First-principles data

rhombohedral SnSi$_{5}$C$_{6}$ (R3), uniaxial [1-100] strain of -1.5% by PET-OMat-S (machine-learned potential) => energy relative to the unstrained structure 3.218 meV per atom, uniaxial stress σ (positive in tension) -6.149 GPa
sinoite (Si$_{2}$N$_{2}$O), uniaxial [100] strain of +2% by DFT-LDA => energy relative to the unstrained structure 3.932 meV per atom, uniaxial stress σ (positive in tension) 5.535 GPa
K2SbNbO6 (P4/mmm), -2.4% biaxial strain in the (001) plane, other dimensions held by DFT (PBEsol) => energy relative to the unstrained structure 24.02 meV per atom, average in-plane stress (σ$_{xx}$ + σ$_{yy}$)/2 (tensile > 0) -12.76 GPa
rhombohedral SnSi$_{4}$C$_{5}$ (R3m), under biaxial strain of +3.6% in the (11-20) plane, other dimensions fixed by PET-OMAD-S+D3(BJ) (machine-learned potential) => energy relative to the unstrained structure 43.34 meV per atom, average in-plane stress (σ$_{xx}$ + σ$_{yy}$)/2 (tensile > 0) 16.00 GPa
rhombohedral PbSnSTe (R3m), (0001)-plane biaxial strain: +2.4% by DFT (PBEsol) => energy relative to the unstrained structure 7.052 meV per atom, average in-plane stress (σ$_{xx}$ + σ$_{yy}$)/2 (tensile > 0) 1.641 GPa
BaSrZr2O6 (R3m), +1.5% biaxial strain in the (0001) plane by MACE-MPA-0 (machine-learned potential) => energy relative to the unstrained structure 5.545 meV per atom, average in-plane stress (σ$_{xx}$ + σ$_{yy}$)/2 (tensile > 0) 3.863 GPa
CdHgSSe (R3m), -3% biaxial strain in the (0001) plane by PET-OMAD-S (machine-learned potential) => energy relative to the unstrained structure 13.45 meV per atom, average in-plane stress (σ$_{xx}$ + σ$_{yy}$)/2 (tensile > 0) -2.723 GPa
monoclinic MgZnSn$_{2}$O$_{6}$ (Pm), uniaxial [010] strain of +0.5% by rigid-ion Morse (force field) => energy relative to the unstrained structure 0.086 meV per atom, uniaxial stress σ (positive in tension) 0.519 GPa